Computed values

Crystal; Case; Method; Remark; Result
near-interface Ga vacancy, Al2O3 on As-terminated (001) In0.5Ga0.5As; 8.3 Å into the In0.5Ga0.5As from interface 1, the upper As-terminated (001) face of In0.5Ga0.5As against Al2O3, at a site bonded to 4 As; DFT-HSE06; "one site in one model; one charge is only metastable; the defect moves or rebonds away from this site; not converged with the cell's size; this method missed its lab check"; "vertical level above valence band of In0.5Ga0.5As (charge 0 to +1) 0.40 eV; relaxation energy after the vertical transition (charge 0 to +1) 0.48 eV; mass-weighted displacement ΔQ between the charge states (+1/0) 6.1 amu^½ Å"
gallium vacancy near the heterointerface of pseudomorphic In0.5Ga0.5As grown on InP(001); 5.2 Å into the In0.5Ga0.5As from interface 1, at a site bonded to 4 As; DFT-HSE06; "one site in one model; one charge is only metastable; the defect moves or rebonds away from this site; not converged with the cell's size; this method missed its lab check"; "vertical level above valence band of In0.5Ga0.5As (charge +1 to 0) 1.24 eV; relaxation energy after the vertical transition (charge +1 to 0) 0.31 eV; vertical level above valence band of In0.5Ga0.5As (charge 0 to +1) 0.53 eV; relaxation energy after the vertical transition (charge 0 to +1) 0.40 eV; mass-weighted displacement ΔQ between the charge states (+1/0) 6.0 amu^½ Å"